Calculated properties

Na (100)/Y5Si3 (10-10) was studied in r2SCAN+rVV10, where its work of separation equals 0.944 J m⁻², its minimum atom–atom distance between film and substrate equals 2.96 Å and its Φ(Na) − Φ(Y5Si3) equals -0.323 eV.

Cu (100)/hexagonal NbN (10-10) was studied in r2SCAN+rVV10, where its work of separation equals 2.39 J m⁻², its minimum atom–atom distance between film and substrate equals 1.98 Å and its Φ(Cu) − Φ(NbN) equals -1.01 eV.